Computed values

Formula	Symmetry	System	Theory	Remark	Result
tetragonal OSc2	#141	(001) face, 12.0 Å film	r²SCAN	-	electronic density of states near the Fermi level (within about 0.2 eV) 0.714 states/eV per atom
monoclinic FeGeScSiZr	#8	-	HSE	-	theoretical band-gap energy 0.00 eV
monoclinic Al6AsN3P2	#6	neutral N-on-P antisite (site 1 of 2), 24-atom cell, from the pure elements	LDA	doubtful: it includes the strain energy of another functional's geometry	formation energy E_f -0.97 eV
monoclinic copper aluminum ditelluride	#6	2D form, 2 layers	r²SCAN+D3(BJ)	-	ionization energy 4.63 eV
monoclinic MoN2Ti3	#12	(100) face, 8.5 Å film	OFR2	-	workfunction 3.31 eV
tetragonal Au8Ti	#139	-	MS-PBEl	-	electronic density of states near the Fermi level (within about 0.4 eV) 0.638 states/eV per atom
trigonal F6KMnV	#149	(11-20) face, 5.5 Å film	HSE	-	net spin moment 0.78 μB/atom
Pt2Cu3Al4	P2/m	neutral Pt vacancy (site 2 of 2), 36-atom cell, from the pure elements	SG4	doubtful: it includes the strain energy of another functional's geometry	formation energy E_f 2.13 eV
tetragonal AuGaSe2	#84	neutral Au-on-Se antisite, 32-atom cell, from the pure elements	r²SCAN	-	formation energy E_f 2.56 eV
orthorhombic InSn5	#65	(010) face, 21.6 Å film	r²SCAN	-	average distance from each atom to its closest neighbor 3.192 Å; film thickness t from the outermost nuclear positions 19.10 Å; minimum nearest-neighbour distance 3.089 Å
cubic BaO6SrWZn	#216	neutral Ba vacancy defect, 40-atom cell, from the pure elements	r²SCAN+rVV10	-	formation energy E_f 10.21 eV
cubic Al12Cr	#204	-	LDA	-	electronic density of states near the Fermi level (within about 0.4 eV) 0.389 states/eV per atom